crystal & space group & case & theory & calculated E$_g$ [eV] \\
\hline
NbTa$_2$CN$_2$ & P$\bar{6}$m2 & - & r2SCAN & 0.0 \\
B$_2$NP & R3m & (0001) in-plane biaxial strain of +0.75% & GW (G₀W₀@PBE) & 1.4 \\